When Cs2AgBiBr6 in Fm-3m is calculated with r²SCAN+D4 (remark: the highest of several), the LO phonon at Γ is 178 cm⁻¹. We ran r²SCAN+U on LiNiPO4 in No. 62 (remark: the highest of several in any direction; with HSE06's ε∞) and found that its LO phonon at Γ is 1179 cm⁻¹. When beta-Bi2Mo2O9 is calculated with BLYP (remark: the highest of several in any direction), the LO phonon at Γ is 891 cm⁻¹. We ran r²SCAN0 on delafossite CuGaO2 (remark: the highest of several in any direction) and found that its LO phonon at Γ is 792 cm⁻¹. When rock-salt YbS in Fm-3m is calculated with PBE (remark: the same as its TO mode, since it is a metal in this method), the LO phonon at Γ is 215 cm⁻¹. Experiment gives it a zone-centre LO phonon of 276 cm⁻¹ (77 K, IR). When Ta3N5 in Cmcm is calculated with B3LYP (remark: the highest of several in any direction), the LO phonon at Γ is 957 cm⁻¹. When NaNO2 in Imm2 is calculated with r²SCAN0 (remark: the highest of several in any direction), the LO phonon at Γ is 1505 cm⁻¹. We ran r²SCANh on zircon-type HoPO4 (remark: the highest of several in any direction) and found that its LO phonon at Γ is 1208 cm⁻¹. When LiV3O8 in P21/m is calculated with PBE+D3 (remark: the highest of several in any direction), the LO phonon at Γ is 1036 cm⁻¹. When matlockite-type BiOI is calculated with HSE06 (remark: the highest of several in any direction), the LO phonon at Γ is 508 cm⁻¹. We ran RPBE on InTe in Fm-3m (remark: the same as its TO mode, since it is a metal in this method) and found that its LO phonon at Γ is 68.1 cm⁻¹. We ran BLYP on tetragonal Na3PS4 in P-421c (remark: the highest of several in any direction) and found that its LO phonon at Γ is 514 cm⁻¹.